First-principles data

free-standing slab model of the anatase (I41/amd) TiO₂ (112) surface containing 6 cation layers, in-plane cell optimized, areas taken as A0 (as cut), no surface passivation by PBEsol on r²SCAN+rVV10 geometries (remark: not checked against measurements; these methods wrongly put other TiO2 phases below rutile) => energy relative to the bulk rutile (P42/mnm) phase 199.6 meV per cation, energy of the crystal that it was cut from relative to the bulk rutile (P42/mnm) phase -63.4 meV per cation